Simulation summary

Calculations on C₄H₁₀I₃NZr (P1̄) with r²SCAN+rVV10 yield a minimum H–C interatomic distance of 1.09 Å, a minimum N–C interatomic distance of 1.46 Å, a minimum N–Zr interatomic distance of 1.97 Å and a minimum Zr–I interatomic distance of 2.80 Å.
Calculations on Na₃Bi₂MnS₆ (C2/m) with r2SCAN yield a minimum Mn–S interatomic distance of 2.41 Å, a minimum Bi–S interatomic distance of 2.79 Å and a minimum Na–S interatomic distance of 2.83 Å.